Computed values

1. 2H-MoS2 (space group P63/mmc), N on S's site next to N on S's site, 2H polytype, at the measured lattice, charge 0, D3h symmetry, local vibrational mode: the 2nd highest of 4, 2-fold degenerate: r²SCAN (remark: the structure may be metastable in r2SCAN) share of the mode's kinetic energy (on one of the defect's two N) 0.43, share of the mode's kinetic energy (on the other of the defect's two N) 0.43, share of the mode's kinetic energy (on a Mo 2.03 Å from the defect's N, the highest in share of 3 such) 0.05, share of the mode's kinetic energy (on a Mo 2.03 Å from the defect's N, the 2nd highest in share of 3 such) 0.05, share of the mode's kinetic energy (on a Mo 2.03 Å from the defect's N, the 3rd highest in share of 3 such) 0.05